{"compound": "tetragonal Zn₂AcPN₄", "space_group": "I4̄2m", "method": "r²SCAN", "average atomic basin volume of zinc from Bader analysis [Å³]": 10.9, "average atomic basin volume of actinium from Bader analysis [Å³]": 20.0, "average atomic basin volume of phosphorus from Bader analysis [Å³]": 3.7, "average atomic basin volume of nitrogen from Bader analysis [Å³]": 13.6}
{"compound": "monoclinic ThTlF₅", "space_group": "P2₁/c", "method": "r2SCAN + spin-orbit coupling", "magnitude of the valence-band spin splitting [meV]": 0.00, "k-linear spin-splitting coefficient of the valence band [eV Å]": 0.00, "conduction band spin-splitting energy [meV]": 0.00, "spin-splitting coefficient α for conduction electrons [eV Å]": 0.00}